First-principles data

TASK on r2SCAN geometries predicts that cubic BN (F-43m) with Si on 6.25% of the B sites (5.3×10²¹ cm⁻³) (periodic array of neutral dopants, at the undoped r2SCAN lattice, no spin-orbit coupling) (remark: not checked against measurements) has an E_F − E_C (undoped host with the same number of electrons in jellium) of 1.211 eV.